Relaxed structures from a DFT study of interstitial N at the Si core of the basal 30° Shockley partial in SiC (P63mc)

They can include metastable forms and reference structures, such as a clean host or a free molecule. Learned potentials proposed many of the starting structures, and made any amorphous part.

The defect in the dipole's cell (C448NSi448, net moment 1 μB), relaxed in r2SCAN:
897
Lattice="19.1785 -20.1684 -0.681 18.2296 20.1684 0.7312 0 0 12.3107" pbc="T T T"
Si 11.867 0.265 0.043
C 19.045 -2.832 0.149
C 24.359 -2.781 0.12
Si 20.807 -2.195 0.119
C 15.391 -0.33 0.08
C 17.27 -17.957 0.196
Si 20.835 -17.332 0.199
C 20.895 -5.35 0.236
Si 19.102 -4.727 0.223
Si 15.488 -2.219 0.187
C 15.552 -15.436 0.286
C 20.887 -15.441 0.252
Si 19.113 -14.809 0.262
C 19.141 -12.913 0.291
C 24.502 -12.925 0.317
Si 15.584 -12.29 0.323
Si 20.925 -12.289 0.293
C 15.592 -10.405 0.323
C 20.932 -10.397 0.303
Si 17.368 -9.773 0.3
Si 22.714 -9.76 0.325
C 17.361 -7.879 0.281
C 22.706 -7.857 0.318
Si 15.581 -7.262 0.295
Si 20.917 -7.242 0.282
C 15.561 -5.376 0.267
Si 13.78 -4.756 0.307
Si 24.471 -4.677 0.27
C 13.74 -2.863 0.272
Si 10.249 -2.318 0.335
C 13.805 -12.905 0.361
C 10.257 -10.392 0.423
C 26.289 -10.401 0.391
Si 12.037 -9.776 0.372
C 12.033 -7.894 0.353
Si 10.253 -7.286 0.414
Si 26.289 -7.196 0.408
C 10.25 -5.414 0.419
C 26.291 -5.254 0.389
Si 28.071 -9.766 0.459
C 28.069 -7.851 0.493
Si 8.48 -4.785 0.494
C 8.487 -2.907 0.535
C 31.681 -5.356 0.616
Si 29.903 -4.702 0.573
Si 8.667 0.248 0.592
C 3.223 -2.845 0.67
C 29.952 -2.81 0.659
Si 5 -2.221 0.653
Si 31.763 -2.198 0.713
C 5.074 -0.327 0.751
C 31.881 -0.302 0.849
Si 3.326 0.313 0.781
Si 35.423 0.32 0.846
Si 30.136 0.333 0.918
C 3.426 2.203 0.877
Si 7.05 2.788 0.94
C 8.847 2.115 0.989
C 30.199 2.235 1.026
Si 33.739 2.843 0.965
C 7.09 4.686 0.998
Si 5.303 5.339 0.967
Si 7.112 7.861 1.045
N 27.218 -2.027 1.055
Si 28.474 2.961 1.132
Si 10.697 5.296 1.123
Si 32.016 5.372 1.067
C 10.69 7.211 1.127
C 28.488 4.82 1.155
Si 26.709 5.418 1.228
C 26.708 7.296 1.223
Si 12.473 7.851 1.208
Si 28.487 7.903 1.166
C 12.467 9.751 1.22
Si 24.927 10.399 1.223
C 24.93 12.28 1.22
C 24.997 2.256 1.296
C 12.496 4.683 1.258
C 23.181 4.755 1.309
Si 16.075 5.349 1.324
Si 21.403 5.374 1.332
C 16.052 7.245 1.283
C 21.383 7.266 1.303
Si 17.828 7.876 1.302
Si 23.154 7.897 1.278
C 17.819 9.765 1.293
C 23.15 9.777 1.262
Si 14.252 10.388 1.266
Si 19.598 10.399 1.291
C 14.259 12.288 1.29
C 19.606 12.292 1.301
Si 12.479 12.919 1.261
Si 17.831 12.914 1.312
Si 23.16 12.908 1.268
C 17.858 14.804 1.346
C 23.176 14.791 1.301
Si 16.087 15.437 1.35
Si 21.413 15.431 1.34
Si 25.068 0.356 1.393
C 14.338 2.189 1.417
C 19.703 2.218 1.414
Si 12.522 2.785 1.351
Si 17.915 2.838 1.417
Si 23.222 2.867 1.353
C 17.863 4.726 1.352
C 16.14 17.332 1.413
Si 17.928 17.963 1.426
C 23.336 -0.29 1.499
Si 19.801 0.323 1.519
C 18.006 19.859 1.502
C 18.055 -0.321 1.564
Si 14.449 0.298 1.594
C 19.932 -17.959 1.725
Si 18.167 -17.329 1.743
C 16.39 -2.846 1.726
C 21.729 -2.818 1.682
Si 18.145 -2.209 1.677
Si 23.499 -2.168 1.665
C 12.66 -0.352 1.69
C 18.215 -15.439 1.795
Si 16.446 -14.807 1.824
Si 21.792 -14.815 1.8
C 21.819 -12.915 1.83
Si 18.251 -12.29 1.834
C 18.26 -10.402 1.838
Si 20.038 -9.767 1.838
C 14.694 -7.882 1.843
C 20.03 -7.871 1.822
Si 18.246 -7.253 1.813
C 18.224 -5.364 1.774
C 23.584 -5.325 1.813
Si 16.439 -4.739 1.787
Si 21.781 -4.713 1.769
Si 12.826 -2.234 1.803
C 16.471 -12.914 1.853
Si 12.923 -12.277 1.91
Si 23.606 -12.293 1.853
C 12.927 -10.399 1.903
C 23.61 -10.395 1.871
Si 14.702 -9.773 1.864
Si 25.394 -9.759 1.919
C 25.39 -7.844 1.93
Si 12.913 -7.267 1.879
Si 23.599 -7.226 1.861
C 12.893 -5.38 1.863
Si 11.113 -4.759 1.941
C 11.066 -2.833 1.948
Si 9.365 -9.776 1.97
C 9.363 -7.9 1.958
Si 7.59 -7.277 2.019
C 7.599 -5.401 2.044
Si 27.227 -4.734 1.986
Si 28.985 -7.246 2.055
C 29.011 -5.354 2.088
Si 5.84 -4.75 2.106
C 27.455 -2.846 2.137
Si 7.665 -2.259 2.117
Si 32.594 -4.727 2.178
C 5.877 -2.856 2.165
Si 2.351 -2.208 2.221
C 7.826 -0.367 2.195
C 32.651 -2.829 2.254
Si 29.206 -2.187 2.292
Si 34.445 -2.203 2.281
C 2.422 -0.313 2.298
Si 0.669 0.319 2.322
Si 6.026 0.287 2.279
Si 27.632 0.511 2.318
C 34.527 -0.307 2.375
Si 32.767 0.326 2.412
C 6.125 2.175 2.447
Si 4.344 2.82 2.433
C 29.286 -0.308 2.478
C 32.846 2.217 2.499
C 4.394 4.714 2.49
Si 9.78 2.727 2.619
Si 31.091 2.857 2.565
C 9.79 4.645 2.627
C 31.125 4.747 2.611
Si 8 5.309 2.562
C 8.008 7.222 2.588
C 27.62 2.343 2.695
Si 29.369 5.414 2.686
C 29.376 7.293 2.697
Si 9.793 7.848 2.657
C 9.789 9.753 2.687
Si 25.857 2.911 2.806
C 25.829 4.787 2.785
Si 13.394 5.328 2.799
Si 24.056 5.395 2.832
C 13.375 7.229 2.762
C 18.721 7.255 2.847
C 24.044 7.281 2.813
Si 15.155 7.864 2.811
Si 20.494 7.884 2.841
Si 25.818 7.902 2.769
C 15.146 9.756 2.81
C 20.487 9.77 2.828
C 25.816 9.776 2.753
Si 11.576 10.384 2.753
Si 16.928 10.393 2.83
Si 22.263 10.402 2.806
C 11.584 12.286 2.786
C 16.937 12.289 2.846
C 22.27 12.29 2.81
Si 15.159 12.912 2.839
Si 20.498 12.915 2.84
C 11.605 2.135 2.893
C 22.353 2.231 2.911
Si 15.236 2.824 2.944
Si 20.574 2.849 2.938
C 15.189 4.713 2.864
C 20.526 4.737 2.883
Si 18.744 5.361 2.883
C 15.188 14.804 2.874
C 20.521 14.801 2.873
Si 18.754 15.435 2.894
C 26.051 -0.28 2.96
Si 22.442 0.338 3.023
C 17.034 2.206 2.965
C 18.8 17.329 2.954
C 15.4 -0.334 3.124
C 20.695 -0.31 3.076
Si 17.145 0.311 3.078
C 19.048 -2.833 3.229
C 24.469 -2.799 3.239
Si 20.811 -2.197 3.199
C 17.271 -17.957 3.274
Si 20.836 -17.333 3.275
C 20.888 -15.442 3.329
Si 19.113 -14.81 3.339
C 15.561 -5.377 3.341
C 20.895 -5.353 3.314
Si 19.102 -4.728 3.301
C 13.74 -2.868 3.328
Si 15.488 -2.223 3.252
Si 11.789 0.254 3.291
C 15.553 -15.435 3.363
C 13.806 -12.905 3.438
C 19.141 -12.914 3.368
C 24.499 -12.924 3.394
Si 15.585 -12.29 3.399
Si 20.925 -12.29 3.37
C 15.592 -10.405 3.397
C 20.932 -10.398 3.38
Si 12.037 -9.776 3.448
Si 17.368 -9.773 3.377
Si 22.714 -9.763 3.402
C 12.033 -7.894 3.43
C 17.361 -7.88 3.357
C 22.706 -7.86 3.395
Si 15.582 -7.262 3.372
Si 20.917 -7.244 3.359
Si 13.781 -4.759 3.38
Si 24.486 -4.702 3.355
Si 26.253 -2.133 3.38
C 10.257 -10.391 3.5
C 26.288 -10.405 3.468
Si 28.074 -9.776 3.539
Si 10.253 -7.288 3.482
Si 26.286 -7.236 3.493
C 10.248 -5.417 3.489
C 26.283 -5.339 3.477
C 28.072 -7.868 3.571
Si 8.477 -4.791 3.583
C 8.474 -2.918 3.645
Si 10.228 -2.317 3.595
C 31.698 -5.365 3.698
Si 29.931 -4.716 3.668
C 3.223 -2.844 3.742
Si 5.001 -2.221 3.722
C 30.049 -2.827 3.803
Si 31.811 -2.193 3.829
C 5.084 -0.326 3.794
Si 3.33 0.312 3.838
Si 8.593 0.262 3.841
Si 35.427 0.32 3.925
C 31.875 -0.295 3.951
Si 30.113 0.353 4.017
C 3.428 2.202 3.951
Si 7.036 2.803 4.025
Si 33.74 2.844 4.042
Si 5.299 5.343 4.045
C 8.812 2.139 4.086
C 30.209 2.239 4.112
C 7.082 4.695 4.078
Si 32.018 5.372 4.144
Si 7.111 7.859 4.122
C 10.216 -0.507 4.157
Si 28.474 2.919 4.215
C 28.486 4.797 4.235
Si 10.699 5.296 4.198
C 10.691 7.21 4.204
Si 28.487 7.905 4.243
C 12.502 4.688 4.329
Si 26.713 5.413 4.305
C 26.71 7.293 4.3
Si 12.474 7.849 4.287
C 12.469 9.748 4.302
C 23.15 9.776 4.339
Si 14.254 10.385 4.345
Si 24.927 10.4 4.299
C 24.93 12.282 4.297
Si 12.486 12.912 4.34
Si 23.161 12.909 4.344
C 24.998 2.256 4.367
Si 12.535 2.796 4.422
Si 23.223 2.865 4.427
C 17.862 4.725 4.43
C 23.182 4.753 4.386
Si 16.074 5.348 4.402
Si 21.404 5.373 4.409
C 16.051 7.244 4.361
C 21.384 7.265 4.381
Si 17.828 7.875 4.38
Si 23.154 7.897 4.354
C 17.819 9.764 4.371
Si 19.598 10.398 4.369
C 14.263 12.284 4.369
C 19.607 12.291 4.379
Si 17.832 12.914 4.391
C 17.86 14.803 4.425
C 23.177 14.792 4.374
Si 16.09 15.436 4.429
Si 21.413 15.431 4.415
Si 25.113 0.364 4.467
C 14.354 2.191 4.488
C 19.699 2.216 4.491
Si 17.911 2.836 4.495
C 16.145 17.332 4.494
Si 17.931 17.963 4.505
C 18.035 -0.32 4.642
C 23.36 -0.292 4.561
Si 19.79 0.321 4.596
C 18.008 19.859 4.582
Si 23.507 -2.177 4.741
C 12.844 -0.367 4.745
Si 14.533 0.297 4.655
C 19.935 -17.96 4.802
Si 18.168 -17.33 4.821
Si 21.783 -4.718 4.844
C 16.379 -2.843 4.803
C 21.735 -2.821 4.754
Si 18.138 -2.208 4.753
C 18.216 -15.44 4.873
Si 16.446 -14.807 4.902
Si 21.789 -14.812 4.878
C 16.47 -12.913 4.931
C 21.816 -12.914 4.908
Si 18.251 -12.291 4.912
Si 23.604 -12.296 4.931
C 18.259 -10.402 4.916
C 23.608 -10.399 4.95
Si 14.707 -9.778 4.941
Si 20.037 -9.768 4.915
C 14.705 -7.895 4.92
C 20.028 -7.872 4.899
Si 18.244 -7.253 4.89
Si 23.597 -7.235 4.94
C 12.927 -5.42 4.94
C 18.22 -5.364 4.851
C 23.583 -5.339 4.891
Si 16.434 -4.738 4.865
Si 12.871 -2.262 4.876
Si 12.924 -12.276 4.986
C 12.929 -10.398 4.98
Si 9.366 -9.771 5.048
Si 25.392 -9.768 5.001
C 9.366 -7.891 5.037
C 25.384 -7.862 5.014
Si 12.93 -7.287 4.957
Si 11.153 -4.838 5.015
Si 27.199 -4.677 5.014
C 11.166 -3.009 5.017
C 27.221 -2.752 4.95
Si 7.589 -7.278 5.098
Si 28.972 -7.234 5.129
C 7.591 -5.406 5.124
C 28.985 -5.33 5.157
Si 5.83 -4.756 5.184
C 5.845 -2.87 5.245
Si 7.602 -2.251 5.199
Si 32.602 -4.727 5.261
C 32.681 -2.833 5.349
Si 2.359 -2.209 5.299
Si 29.057 -2.156 5.271
C 7.614 -0.358 5.296
Si 34.459 -2.202 5.369
C 2.441 -0.313 5.375
Si 0.678 0.317 5.4
Si 5.929 0.303 5.37
C 29.174 -0.267 5.528
C 34.537 -0.306 5.454
Si 32.783 0.331 5.486
C 6.101 2.189 5.527
Si 4.333 2.832 5.513
C 32.852 2.221 5.579
Si 31.098 2.863 5.642
C 4.388 4.721 5.568
Si 8.002 5.31 5.639
Si 9.799 2.74 5.687
C 9.796 4.652 5.704
C 31.127 4.751 5.689
C 8.008 7.221 5.667
Si 9.794 7.846 5.736
C 27.592 2.37 5.767
Si 29.372 5.418 5.754
C 13.374 7.227 5.842
C 29.377 7.295 5.77
Si 25.818 7.905 5.844
C 9.79 9.75 5.767
C 25.817 9.78 5.83
Si 11.573 10.387 5.831
C 10.243 -0.516 5.897
Si 25.837 2.928 5.877
C 15.187 4.712 5.945
C 25.822 4.798 5.862
Si 13.392 5.324 5.88
Si 24.051 5.402 5.909
C 18.721 7.255 5.924
C 24.042 7.285 5.89
Si 15.154 7.863 5.89
Si 20.494 7.885 5.918
C 15.146 9.756 5.889
C 20.487 9.771 5.905
Si 16.928 10.392 5.909
Si 22.264 10.403 5.883
C 11.576 12.294 5.862
C 16.938 12.288 5.925
C 22.271 12.292 5.887
Si 15.161 12.911 5.918
Si 20.499 12.915 5.918
C 25.949 -0.288 6.018
C 11.637 2.154 5.953
C 17.03 2.206 6.046
C 22.355 2.231 5.985
Si 15.232 2.823 6.024
Si 20.574 2.849 6.013
C 20.526 4.737 5.96
Si 18.744 5.361 5.96
C 15.193 14.802 5.955
C 20.523 14.802 5.951
Si 18.756 15.436 5.973
C 18.804 17.331 6.034
C 20.698 -0.31 6.145
Si 22.448 0.337 6.086
Si 27.593 0.551 6.13
C 15.389 -0.33 6.234
Si 11.867 0.265 6.198
Si 17.138 0.312 6.174
C 19.046 -2.834 6.301
C 24.431 -2.801 6.323
Si 15.486 -2.219 6.34
Si 20.81 -2.198 6.27
C 17.272 -17.957 6.353
Si 20.835 -17.332 6.355
C 15.553 -15.435 6.442
C 20.887 -15.442 6.407
Si 19.113 -14.809 6.417
C 19.14 -12.914 6.446
Si 20.924 -12.29 6.448
C 17.361 -7.88 6.436
Si 15.581 -7.262 6.45
Si 20.916 -7.245 6.436
C 15.56 -5.376 6.421
C 20.893 -5.354 6.389
Si 19.101 -4.729 6.376
Si 24.472 -4.7 6.431
C 13.738 -2.863 6.426
Si 26.211 -2.138 6.361
C 13.805 -12.904 6.516
C 24.501 -12.927 6.472
Si 15.584 -12.289 6.479
C 15.592 -10.404 6.478
C 20.931 -10.399 6.458
C 26.288 -10.408 6.548
Si 12.037 -9.775 6.527
Si 17.368 -9.773 6.455
Si 22.712 -9.764 6.481
C 12.033 -7.893 6.508
C 22.703 -7.863 6.474
C 26.278 -5.31 6.531
Si 13.78 -4.757 6.462
Si 10.249 -2.319 6.49
C 10.258 -10.391 6.577
Si 28.072 -9.772 6.616
C 28.068 -7.86 6.647
Si 10.253 -7.286 6.569
Si 26.284 -7.22 6.561
C 10.249 -5.414 6.574
Si 8.48 -4.785 6.649
Si 29.905 -4.7 6.728
C 8.486 -2.907 6.69
Si 8.667 0.247 6.747
C 31.681 -5.352 6.771
C 3.223 -2.845 6.827
C 29.956 -2.804 6.807
Si 5 -2.221 6.808
Si 31.77 -2.193 6.876
C 5.075 -0.327 6.906
Si 3.327 0.313 6.937
C 31.885 -0.297 7.007
Si 35.426 0.321 7.004
C 3.426 2.203 7.032
Si 30.145 0.343 7.077
C 8.847 2.115 7.145
Si 7.05 2.787 7.095
Si 33.741 2.845 7.122
Si 5.303 5.338 7.123
C 30.202 2.242 7.181
C 7.09 4.685 7.154
Si 32.017 5.374 7.223
Si 7.112 7.858 7.201
Si 28.479 2.972 7.288
C 28.49 4.828 7.309
Si 10.697 5.296 7.28
C 10.69 7.21 7.284
Si 28.489 7.905 7.32
C 24.991 2.259 7.443
C 12.496 4.683 7.413
Si 26.711 5.425 7.38
C 16.052 7.245 7.439
C 26.709 7.301 7.377
Si 12.473 7.851 7.365
Si 23.153 7.899 7.432
C 12.467 9.751 7.379
C 17.82 9.765 7.449
C 23.15 9.778 7.416
Si 14.251 10.388 7.422
Si 19.598 10.399 7.446
Si 24.927 10.4 7.378
C 14.258 12.289 7.446
C 24.93 12.281 7.375
Si 12.477 12.921 7.416
Si 23.16 12.909 7.424
Si 12.522 2.785 7.506
Si 23.216 2.87 7.504
C 17.862 4.727 7.506
C 23.179 4.757 7.463
Si 16.075 5.35 7.479
Si 21.401 5.375 7.487
C 21.383 7.267 7.459
Si 17.827 7.876 7.457
C 19.607 12.292 7.456
Si 17.832 12.914 7.469
C 17.86 14.803 7.504
C 23.177 14.791 7.457
Si 16.09 15.437 7.509
Si 21.413 15.431 7.496
C 23.328 -0.292 7.65
Si 25.06 0.361 7.55
C 14.338 2.189 7.572
C 19.698 2.218 7.566
Si 17.912 2.838 7.571
C 16.149 17.332 7.579
Si 17.933 17.964 7.586
C 18.049 -0.321 7.715
Si 14.448 0.298 7.749
Si 19.793 0.323 7.668
C 18.008 19.859 7.659
C 21.716 -2.821 7.831
Si 18.14 -2.21 7.827
Si 23.483 -2.177 7.815
C 12.66 -0.352 7.845
C 19.932 -17.959 7.881
Si 18.168 -17.329 7.9
C 18.222 -5.366 7.928
Si 16.438 -4.74 7.941
Si 21.776 -4.718 7.921
C 16.386 -2.847 7.878
C 27.207 -2.722 7.947
C 18.215 -15.439 7.951
Si 16.446 -14.806 7.981
Si 21.792 -14.815 7.955
C 16.471 -12.913 8.009
C 21.818 -12.916 7.985
Si 18.251 -12.29 7.99
Si 23.606 -12.294 8.008
C 18.259 -10.402 7.994
C 23.609 -10.397 8.027
Si 14.702 -9.772 8.019
Si 20.038 -9.768 7.993
C 14.694 -7.882 7.998
C 20.029 -7.872 7.977
Si 12.913 -7.267 8.035
Si 18.246 -7.254 7.968
Si 23.595 -7.232 8.017
C 12.894 -5.38 8.018
C 23.576 -5.336 7.969
Si 12.826 -2.235 7.958
Si 12.924 -12.276 8.065
C 12.928 -10.398 8.058
Si 9.365 -9.775 8.126
Si 25.393 -9.762 8.076
C 9.363 -7.899 8.114
C 25.385 -7.852 8.086
Si 11.113 -4.759 8.096
Si 27.19 -4.656 8.07
C 11.066 -2.833 8.104
Si 7.591 -7.276 8.175
Si 28.967 -7.222 8.204
C 7.599 -5.401 8.199
C 28.976 -5.316 8.229
Si 5.84 -4.75 8.261
Si 32.586 -4.722 8.336
C 5.878 -2.856 8.321
Si 7.666 -2.259 8.272
Si 29.054 -2.158 8.336
C 32.637 -2.825 8.414
Si 2.353 -2.208 8.378
Si 34.438 -2.201 8.441
C 7.827 -0.367 8.351
Si 6.026 0.287 8.434
C 2.423 -0.313 8.454
C 34.525 -0.306 8.532
Si 0.67 0.319 8.479
Si 27.626 0.556 8.488
C 29.265 -0.289 8.619
Si 32.765 0.328 8.571
C 6.126 2.175 8.602
Si 4.344 2.82 8.588
C 4.394 4.713 8.646
C 32.845 2.219 8.656
Si 31.092 2.861 8.723
Si 8 5.309 8.718
C 8.008 7.222 8.745
C 27.612 2.374 8.848
Si 9.78 2.727 8.775
C 9.79 4.645 8.783
C 31.125 4.75 8.767
Si 29.369 5.418 8.842
Si 9.793 7.849 8.813
C 9.788 9.755 8.844
Si 25.846 2.938 8.948
C 25.826 4.805 8.933
C 13.375 7.23 8.919
C 29.376 7.296 8.852
Si 25.818 7.905 8.924
C 25.816 9.778 8.909
Si 11.57 10.392 8.909
C 11.571 12.301 8.939
C 11.605 2.135 9.049
C 15.189 4.713 9.019
C 20.522 4.74 9.038
Si 13.394 5.329 8.954
Si 18.741 5.363 9.038
Si 24.051 5.404 8.985
C 18.719 7.256 9.002
C 24.042 7.287 8.967
Si 15.154 7.866 8.967
Si 20.492 7.887 8.996
C 15.145 9.758 8.966
C 20.487 9.772 8.983
Si 16.927 10.394 8.986
Si 22.263 10.403 8.961
C 16.935 12.291 9.002
C 22.27 12.291 8.965
Si 15.156 12.915 8.995
Si 20.498 12.915 8.996
C 15.183 14.807 9.031
C 20.521 14.801 9.03
C 26.026 -0.233 9.094
C 17.034 2.206 9.121
C 22.343 2.238 9.06
Si 15.236 2.824 9.099
Si 20.567 2.853 9.09
Si 18.755 15.436 9.051
C 18.803 17.329 9.113
C 20.678 -0.309 9.222
Si 17.144 0.311 9.232
Si 22.418 0.344 9.164
Si 20.79 -2.196 9.343
C 15.399 -0.335 9.279
C 17.27 -17.957 9.43
Si 20.837 -17.333 9.431
C 19.034 -2.834 9.379
C 24.424 -2.781 9.383
Si 15.488 -2.223 9.406
Si 26.21 -2.106 9.36
Si 11.79 0.254 9.447
C 15.552 -15.435 9.519
C 20.888 -15.442 9.485
Si 19.113 -14.809 9.495
C 19.141 -12.913 9.524
C 24.5 -12.922 9.55
Si 20.925 -12.289 9.525
C 20.932 -10.398 9.536
Si 17.368 -9.773 9.533
C 17.361 -7.88 9.513
Si 15.582 -7.262 9.528
Si 20.916 -7.245 9.514
C 15.562 -5.376 9.496
C 20.891 -5.354 9.468
Si 13.781 -4.759 9.535
Si 19.098 -4.729 9.455
Si 24.471 -4.687 9.502
C 13.74 -2.868 9.483
C 13.806 -12.905 9.594
Si 15.584 -12.289 9.555
C 15.592 -10.404 9.553
C 26.288 -10.401 9.625
Si 12.037 -9.775 9.603
Si 22.713 -9.763 9.559
C 12.034 -7.893 9.585
C 22.704 -7.861 9.552
Si 10.253 -7.288 9.638
Si 26.283 -7.21 9.632
C 10.248 -5.417 9.644
C 26.274 -5.301 9.597
C 10.257 -10.39 9.656
Si 28.071 -9.766 9.692
C 28.066 -7.852 9.723
Si 8.477 -4.791 9.738
C 31.672 -5.349 9.849
Si 29.892 -4.688 9.808
C 8.474 -2.918 9.801
Si 10.228 -2.317 9.751
C 3.225 -2.844 9.898
C 29.923 -2.796 9.9
Si 5.002 -2.221 9.878
C 5.084 -0.326 9.95
Si 31.74 -2.188 9.959
Si 3.331 0.312 9.994
Si 8.593 0.263 9.996
C 31.859 -0.293 10.1
Si 35.425 0.321 10.081
C 3.429 2.203 10.107
Si 30.098 0.352 10.17
C 8.812 2.139 10.241
Si 7.036 2.803 10.18
Si 33.739 2.844 10.199
C 7.082 4.696 10.234
Si 5.299 5.344 10.201
C 10.217 -0.507 10.313
C 30.202 2.241 10.262
Si 32.017 5.372 10.3
Si 7.111 7.862 10.279
Si 28.47 2.927 10.375
C 28.484 4.804 10.39
Si 10.699 5.297 10.354
C 10.691 7.212 10.36
Si 12.473 7.853 10.442
Si 28.487 7.906 10.399
C 24.977 2.308 10.499
C 12.502 4.688 10.484
C 23.172 4.768 10.539
Si 26.711 5.418 10.461
C 16.051 7.245 10.517
C 21.381 7.27 10.536
C 26.709 7.297 10.456
Si 17.827 7.876 10.535
Si 23.152 7.899 10.51
C 12.465 9.754 10.456
C 17.819 9.765 10.526
C 23.15 9.778 10.494
Si 14.25 10.39 10.5
Si 19.598 10.4 10.524
Si 24.927 10.4 10.455
C 14.254 12.291 10.523
C 19.606 12.292 10.534
C 24.931 12.282 10.452
Si 12.473 12.925 10.494
Si 17.831 12.915 10.546
Si 23.161 12.909 10.499
C 23.177 14.792 10.53
Si 25.056 0.44 10.563
C 14.355 2.191 10.644
C 19.699 2.218 10.648
Si 12.535 2.796 10.578
Si 23.207 2.887 10.575
C 17.861 4.726 10.585
Si 16.074 5.348 10.558
Si 21.398 5.381 10.564
C 17.857 14.804 10.58
Si 16.086 15.438 10.584
Si 21.414 15.431 10.571
C 16.139 17.333 10.649
C 23.327 -0.273 10.694
Si 17.911 2.837 10.651
Si 17.928 17.964 10.661
C 18.006 19.859 10.737
C 18.034 -0.319 10.799
Si 14.534 0.297 10.811
Si 19.787 0.323 10.751
C 21.697 -2.818 10.896
C 27.154 -2.722 10.929
Si 18.136 -2.208 10.909
Si 23.444 -2.16 10.858
C 12.845 -0.367 10.902
C 19.935 -17.96 10.958
Si 18.168 -17.33 10.977
C 18.216 -15.44 11.029
Si 21.79 -14.81 11.034
Si 18.244 -7.253 11.046
C 18.22 -5.363 11.008
C 23.581 -5.329 11.045
Si 16.433 -4.738 11.021
Si 21.777 -4.714 10.997
C 16.378 -2.843 10.96
Si 12.872 -2.261 11.032
Si 16.446 -14.807 11.058
C 16.47 -12.913 11.087
C 21.818 -12.912 11.063
Si 12.923 -12.276 11.142
Si 18.251 -12.29 11.067
Si 23.607 -12.292 11.087
C 12.928 -10.398 11.136
C 18.259 -10.401 11.072
C 23.611 -10.392 11.106
Si 14.707 -9.778 11.097
Si 20.038 -9.767 11.071
C 14.705 -7.894 11.076
C 20.028 -7.871 11.056
Si 12.93 -7.287 11.113
Si 23.597 -7.225 11.094
C 12.927 -5.419 11.096
Si 27.174 -4.635 11.137
Si 9.366 -9.771 11.204
Si 25.395 -9.754 11.155
C 9.366 -7.891 11.192
C 25.39 -7.836 11.167
Si 11.154 -4.838 11.17
C 11.166 -3.009 11.173
Si 7.589 -7.278 11.254
Si 28.963 -7.216 11.282
C 7.591 -5.406 11.279
C 28.965 -5.307 11.308
Si 5.83 -4.756 11.339
Si 32.586 -4.725 11.41
C 5.845 -2.87 11.4
Si 7.603 -2.251 11.354
Si 28.976 -2.131 11.449
C 32.642 -2.83 11.481
Si 2.358 -2.209 11.454
Si 34.438 -2.202 11.513
C 7.615 -0.358 11.451
C 2.441 -0.313 11.53
Si 5.929 0.303 11.526
C 34.529 -0.307 11.606
Si 0.677 0.318 11.555
Si 32.773 0.328 11.637
C 29.159 -0.255 11.675
C 6.101 2.189 11.683
C 32.847 2.219 11.733
Si 4.334 2.832 11.668
C 4.388 4.722 11.724
Si 9.799 2.74 11.842
Si 31.093 2.859 11.796
C 31.125 4.749 11.844
Si 8.002 5.311 11.794
C 8.008 7.223 11.822
C 27.586 2.37 11.919
C 9.796 4.653 11.859
Si 29.369 5.417 11.912
C 29.376 7.294 11.927
Si 9.793 7.85 11.891
C 9.787 9.757 11.92
Si 25.834 2.93 12.029
C 25.818 4.8 12.018
Si 13.392 5.325 12.035
C 13.374 7.228 11.996
C 24.041 7.287 12.046
Si 15.154 7.865 12.044
Si 25.818 7.905 12.001
C 15.145 9.757 12.043
C 25.817 9.779 11.986
Si 11.57 10.394 11.986
Si 22.264 10.403 12.039
C 11.568 12.304 12.018
C 22.271 12.292 12.043
C 10.244 -0.516 12.053
C 25.868 -0.17 12.073
C 11.636 2.154 12.108
C 22.357 2.238 12.141
C 15.188 4.712 12.1
C 20.525 4.739 12.116
Si 18.743 5.362 12.116
Si 24.049 5.404 12.065
C 18.72 7.256 12.08
Si 20.493 7.887 12.075
C 20.487 9.772 12.061
Si 16.927 10.394 12.063
C 16.935 12.29 12.079
Si 15.156 12.914 12.071
Si 20.499 12.915 12.073
C 15.183 14.806 12.107
C 20.522 14.802 12.106
Si 18.755 15.436 12.128
Si 26.014 -1.993 12.193
Si 22.445 0.344 12.24
C 17.032 2.207 12.203
Si 15.233 2.823 12.18
Si 20.574 2.851 12.17
C 18.804 17.331 12.187
C 20.698 -0.307 12.303
Si 17.14 0.312 12.332
Si 27.569 0.543 12.278
